Computed values

r2SCAN on HSE06 geometries gives Be on B's site next to Be on B's site in BN (F-43m) (charge -1, spin 1/2, about C2v symmetry, nucleus: B with 4 N at 1.53 to 1.57 Å, 2.95 Å from the atom with the most spin, mean of 4 alike) a ¹¹B quadrupolar coupling constant CQ of -0.47 MHz and a site spin magnetisation (Voronoi-cell integration) of -0.003 electrons. HSE06 on r2SCAN geometries gives an O atom (bonded to 4 In; 3.43 Å from the defect) at an O vacancy (charge +2; the missing O was bonded to 3 In; nearest metals In at 2.4 Å, In at 2.6 Å, In at 2.8 Å, In at 2.8 Å and Ga at 2.9 Å) in amorphous In-Ga oxide (In:Ga = 3:1) (remark: such values missed their lab check; a learned potential made the glass) a ¹⁷O C_Q of -1.64 MHz.